Crystal	Space group	System	Method	Remark	Specific surface energy [J/m^2]
(021)-oriented NaTaN2 surface	Pmmn	-	r2SCAN+rVV10	-	1.09
ScAuGe	P63mc	(10-13) surface	r2SCAN	-	1.30
(10-10)-oriented Zr2InC MAX phase surface	P6_3/mmc	-	PBEsol	-	1.88
(0001)-oriented Hf5TlPbB8 surface	P3m1	-	r2SCAN	-	0.34
(001)-oriented Cs12Ag5BiCuV5Te20Se4 surface	F222	-	r2SCAN+rVV10	may be polar	0.22
(213)-oriented Pd2CuAl surface	I4/mmm	-	r2SCAN	-	1.74
(10-1)-oriented Be2GaSi2N5 surface	P2_1	-	r2SCAN	-	1.64
(21-30)-oriented LaNi2Rh3 surface	P6/mmm	nonmagnetic calculation	r2SCAN	-	2.00
NaPaO3	P4/nmm	(001) surface	r2SCAN+rVV10	-	0.49
(100)-oriented BaLa2NiO5 surface	P-42_1m	-	r2SCAN+U+rVV10	may be polar	1.67
(211)-oriented TbCu4Ag surface	F-43m	-	r2SCAN	-	1.56
WMoO6	P-1	(1-10) surface	r2SCAN+U+rVV10	-	0.67